Simulation summary

tetragonal CsPdH₄ (space group P4/mmm) by r²SCAN+rVV10 -> cell volume per atom 13 Å3/atom
trigonal Ag₂ZnTeI₂ (space group P3m1) by r²SCAN -> crystal density 5.60 g/cm³, decomposition energy (negative if stable) 29 meV/atom, cohesive energy (E_coh) 2.38 eV/atom
hexagonal CsCdSb (space group P6̄m2) by r²SCAN+rVV10 -> crystal density 5.12 g/cm³, cohesive energy (E_coh) 2.15 eV/atom
orthorhombic CsLuCdTe₃ (space group Cmcm) by r²SCAN+rVV10 -> calculated Kane energy at the minimum direct band gap 0.03 eV, calculated absorption onset offset E_onset − E_g 0.40 eV
monoclinic LaBiO₂Te (space group C2/m) by r²SCAN -> clamped-ion dielectric permittivity ε(∞) 8.93
KCu2TaSe4 (space group Ama2) by HSE06 -> calculated E_g 2.5 eV
AgLuTe2 (space group P-4n2) by r²SCAN -> cell volume per atom 29 Å3/atom
orthorhombic NaHSe (space group Pmn2₁) by r²SCAN -> crystal density 2.93 g/cm³, decomposition energy (negative if stable) 10 meV/atom, cohesive energy (E_coh) 2.68 eV/atom
monoclinic MgB₂O₄ (space group P2₁/c) by r²SCAN -> E_f -2.7 eV/atom
orthorhombic Sr₂Rh₅B₄ (space group Fmmm) by r²SCAN -> hyperbolic bandwidth 0.00 eV, CIE 1976 a,b chroma 7, CIE 1976 lightness (L*) 74, a* 3, b* (yellowness/blueness) 6, plasma energy (minimum over polarisation directions) 3.07 eV
rhombohedral ScInSi₂Te₆ (space group R3) by r²SCAN+rVV10 -> E_f -0.5 eV/atom
AgNbSeS (space group R-3m) by r²SCAN+rVV10 -> magnetic moment 0.0 μB per atom
hexagonal UMoB₄ (space group P6/mmm) by r²SCAN -> largest local moment 1.03 μB, net magnetization 0.25 T, abs(P(E_F)) 23 %, lowest energy among non-FM spin configurations, referenced to FM 9 meV per magnetic atom
L12 Ni₃Ge by r²SCAN -> cell volume per atom 11 Å3/atom
monoclinic Mg(HCO₂)₂ (space group P2₁/c) by HSE06 -> calculated E_g (direct) 6.83 eV
monoclinic CaNbO₃(OH) (space group Pc) by r²SCAN -> clamped-ion dielectric permittivity ε(∞) 4.21, min. optical phonon freq. (Γ point) 113 1/cm, ω_max(Γ) with LO–TO splitting 3429 1/cm, mean infrared-active phonon frequency 169 1/cm
K2ZnSnAs2 (space group P3m1) by r²SCAN -> magnetic moment 0.0 μB per atom
orthorhombic MgHg₅Zn₂ (space group Amm2) by r²SCAN -> solar absorptance of a flat surface 16 %, plasmonic quality factor −ε_1/ε_2 at 532 nm 2.02, reflectance R at λ = 532 nm 83 %, luminous transmittance in daylight (10 nm film) 20 %, reflectance contrast between polarisations at 532 nm 15 points
tetragonal LaB₂C₂ (space group P4/mbm) by a learned potential, quasi-harmonic to first order, on a structure that the potential relaxed and DFT didn't -> axial thermal expansivity (1/c)(dc/dT) at room temperature from an ML potential 12.6 10⁻⁶/K
tetragonal Y₅Ru₂Ge (space group I4/mcm) by r²SCAN -> crystal density 6.14 g/cm³, cohesive energy (E_coh) 5.12 eV/atom, DOS at E_F 0.804 per eV per atom
orthorhombic SrGd₂B₂N₄ (space group Immm) by r²SCAN -> cell volume per atom 13 Å3/atom
beta-TeO₃ by r²SCAN (remark: or more) -> splitting between the lowest and next conduction bands at the conduction band minimum 5.00 eV
tetragonal KAlF₄ (space group P4/mbm) by r²SCAN (remark: without LO-TO splitting) -> top zone-centre optical mode 665 1/cm
monoclinic ZrSnF₆ (space group P2/c) by r²SCAN, of the electrons alone, at long wavelengths -> birefringence Δn 0.082, optical index n 1.757